{"compound": "ordered In0.5Ga0.5P", "space_group": "Cm, #8", "method": "PBE", "calculated energy gap [eV]": 0.77, "measured": "In0.5Ga0.5P (phase not stated): band gap 1.83 eV (p-type)"}
{"compound": "Y2O2Te", "space_group": "I4/mmm", "method": "PBE", "calculated energy gap [eV]": 1.06}
{"compound": "ordered Ge0.375Si0.625", "space_group": "P3m1, #156", "system": "+1.12% shear strain between [1-100] and [0001]", "method": "PBEsol", "calculated energy gap [eV]": 0.27}
{"compound": "ordered Hg0.25Zn0.75S", "space_group": "Pm, #6", "method": "r²SCAN", "calculated energy gap [eV]": 1.64}